Computed values

Crystal & Symmetry & System & Functional & DOS near E$_F$ (about ±0.4 eV) [states/eV per atom] \\
\hline
cubic Cs1 O6 Se2 & Fd-3m, #227 & - & DFT (LDA) & 0.085 \\
monoclinic Al3 Cu3 Mo1 Nb1 & Pm, #6 & - & SCAN & 0.510 \\
orthorhombic SrRuO$_3$ & - & -3% uniaxial strain along [001] & DFT (LDA) & 0.830 \\
insizwaite (PtBi$_2$) & - & - & DFT-PBE & 0.407 \\